Simulation summary

rev-vdW-DF2 with HSE06 band edges predicts that Cu(Si) in silicon carbodiimide nitride (Si2CN4) (Aea2) (using elemental reference phases for the atomic chemical potentials) (remark: not checked against measurements) has a formation energy ΔEf with the Fermi level at the center of the bandgap of 5.79 eV and an equilibrium charge state for a mid-gap Fermi level of -2 e.

HSE06 predicts that Zr(Ta) in LiNbO3-type lithium tantalate (using elemental reference phases for the atomic chemical potentials) (remark: a hybrid suits this metal reservoir poorly; not checked against measurements) has a formation energy ΔEf with the Fermi level at the center of the bandgap of -0.11 eV and a formation energy (charge +3, Fermi level at VBM) of -2.14 eV.

HSE06 gives N(i) in rock salt lead selenide (using elemental reference phases for the atomic chemical potentials) (remark: a lower state may be missing; not checked against measurements) a formation energy ΔEf with the Fermi level at the center of the bandgap of 3.16 eV, an equilibrium charge state for a mid-gap Fermi level of -1 e, a formation energy (charge 0, Fermi level at VBM) of 3.52 eV and a formation energy (charge -1, Fermi level at VBM) of 3.52 eV.

r2SCAN with HSE06 band edges predicts that Au(Li) in ferroelectric lithium niobate (using elemental reference phases for the atomic chemical potentials) (remark: not checked against measurements) has a formation energy ΔEf with the Fermi level at the center of the bandgap of 5.81 eV and an equilibrium charge state for a mid-gap Fermi level of 0.00 e.

rev-vdW-DF2 with HSE06 band edges gives Co(Al) in ordered AlSb0.75As0.25 (P-43m) (ordered alloy, elemental reference states for all atomic chemical potentials) (remark: not checked against measurements) a formation energy ΔEf with the Fermi level at the center of the bandgap of 2.06 eV and an equilibrium charge state for a mid-gap Fermi level of -1 e.

rev-vdW-DF2 with HSE06 band edges predicts that Mn(i) in ordered Hf0.5Zr0.5O2 (P-1) (ordered alloy, elemental reference states for all atomic chemical potentials) (remark: a lower state may be missing; not checked against measurements) has a formation energy ΔEf with the Fermi level at the center of the bandgap of 1.09 eV and an equilibrium charge state for a mid-gap Fermi level of 2 e.

rev-vdW-DF2 with HSE06 band edges predicts that Se(S) in cubic cadmium sulfide (F-43m) (using elemental reference phases for the atomic chemical potentials) (remark: not checked against measurements) has a formation energy ΔEf with the Fermi level at the center of the bandgap of 0.20 eV and an equilibrium charge state for a mid-gap Fermi level of 0.00 e.

HSE06 gives interstitial P in Al8SbAs7 (F-43m) (an ordered alloy, with the pure elements as reservoirs) (remark: a lower state may be missing; not checked against measurements) a formation energy ΔEf with the Fermi level at the center of the bandgap of 2.89 eV, an equilibrium charge state for a mid-gap Fermi level of 0.00 e, a formation energy (charge +1, Fermi level at VBM) of 2.07 eV, a formation energy (charge 0, Fermi level at VBM) of 2.89 eV and a formation energy (charge -1, Fermi level at VBM) of 3.77 eV.

rev-vdW-DF2 with HSE06 band edges predicts that Mn(Ta) in tantalum(V) nitride (Ta3N5) (Cmcm) (occupying 8f with 6 N neighbours averaging 2.09 Å, pure elements as chemical-potential references) (remark: a lower state may be missing; not checked against measurements) has a formation energy ΔEf with the Fermi level at the center of the bandgap of 3.60 eV and an equilibrium charge state for a mid-gap Fermi level of -1 e.

HSE06 predicts that Li(i) in YAl3N4 (Cm) (ordered alloy, elemental reference states for all atomic chemical potentials) (remark: a lower state may be missing; not checked against measurements) has a formation energy ΔEf with the Fermi level at the center of the bandgap of -0.42 eV, an equilibrium charge state for a mid-gap Fermi level of 1 e and a formation energy (charge +1, Fermi level at VBM) of -2.28 eV.

HSE06 gives P(i) in Bi3SbTe6 (R-3m) (ordered alloy, elemental reference states for all atomic chemical potentials) (remark: a lower state may be missing; not checked against measurements) a formation energy ΔEf with the Fermi level at the center of the bandgap of 1.98 eV, an equilibrium charge state for a mid-gap Fermi level of 3 e, a formation energy (charge +3, Fermi level at VBM) of 0.90 eV and a formation energy (charge -1, Fermi level at VBM) of 2.45 eV.

HSE06 predicts that interstitial F in stibnite Sb2S3 (Pnma) (with the pure elements as reservoirs) (remark: a lower state may be missing; not checked against measurements) has a formation energy ΔEf with the Fermi level at the center of the bandgap of -2.24 eV, an equilibrium charge state for a mid-gap Fermi level of -1 e, a formation energy (charge +1, Fermi level at VBM) of -2.65 eV and a formation energy (charge -1, Fermi level at VBM) of -1.32 eV.

rev-vdW-DF2 with HSE06 band edges predicts that Cl(i) in ordered AlSb0.5As0.5 (P-4m2) (ordered alloy, elemental reference states for all atomic chemical potentials) (remark: a lower state may be missing; not checked against measurements) has a formation energy ΔEf with the Fermi level at the center of the bandgap of 0.40 eV and an equilibrium charge state for a mid-gap Fermi level of -1 e.

r2SCAN+rVV10 with HSE06 band edges gives Sr(Bi) in rhombohedral bismuth selenide (R-3m) (using elemental reference phases for the atomic chemical potentials) (remark: not checked against measurements) a formation energy ΔEf with the Fermi level at the center of the bandgap of -3.21 eV and an equilibrium charge state for a mid-gap Fermi level of -1 e.

HSE06 predicts that B(Mg) in ordered Mg0.5Zn0.5Se (P-4m2) (ordered alloy, elemental reference states for all atomic chemical potentials) (remark: not checked against measurements) has a formation energy ΔEf with the Fermi level at the center of the bandgap of 3.44 eV, an equilibrium charge state for a mid-gap Fermi level of 1 e and a formation energy (charge +1, Fermi level at VBM) of 1.97 eV.

rev-vdW-DF2 with HSE06 band edges predicts that Ca(Ti) in tetragonal lead titanate (using elemental reference phases for the atomic chemical potentials) (remark: not converged with the cell's size; not checked against measurements) has a formation energy ΔEf with the Fermi level at the center of the bandgap of 2.18 eV and an equilibrium charge state for a mid-gap Fermi level of -2 e.